Computed values

## amorphous InGaZnO4 (cooled at 3 K/ps), Zn atom (bonded to 4 O; 3.79 Å from the defect) at an O vacancy holding one H (charge -1; as H on metal; the missing O was bonded to 1 In, 1 Ga and 2 Zn; nearest metals Ga at 1.7 Å, Zn at 1.9 Å, In at 2.4 Å, Zn at 2.5 Å and Ga at 3.5 Å)
r2SCAN meta-GGA results
remark: not checked against measurements; a learned potential made the glass; it may ionize in a larger cell; metals trap two of the electrons, and in HSE06 such forms are almost never as stable as charge +1; without the cell's charged background, about 0.2 eV higher per unit of positive charge; with the core hole its sign may differ
Zn 1s binding energy shift in the initial-state approximation, relative to the Zn mean in the pristine film: 0.02 eV
initial-state Zn 1s core-level binding energy shift relative to the same atom in the defect-free structure: -0.12 eV